{"compound": "m-HfO2", "system": "pair made of F incorporated on the O sublattice and H in an interstitial position, charge +1, spin 1/2, on the O site with 3 Hf at a mean 2.08 Å, about C1 symmetry, nucleus: Hf with 7 O at 2.05 to 2.24 Å, 3.34 Å from the atom with the most spin", "method": "HSE06", "remark": "hardly checked against measurements for such a metal; this charge is never the stable one; the orbital term is left out, and may be large; the isotropic part lacks core polarization", "¹⁷⁷Hf Fermi contact hyperfine interaction [MHz]": 18.6, "¹⁷⁷Hf anisotropic hyperfine parameter b (A∥ = a + 2b) [MHz]": -0.85}